Compound; Symmetry; System; Method; Result
Zr5O8; R-3m, rhombohedral; -; r²SCAN; volume 13.4 Å³ per atom
Sc6ReO12; R-3, rhombohedral; -; HISS; theoretical band gap 2.41 eV
Ba3HfSn2O9; P-3m1; -; SevenNet-0+D3(BJ) (machine-learned potential); formation energy -2.76 eV per atom
BaPt4Si4(100) surface; I4/m, tetragonal; 8.4 Å film; optPBE-vdW; density of states within about 0.2 eV of the Fermi level 0.336 states/eV per atom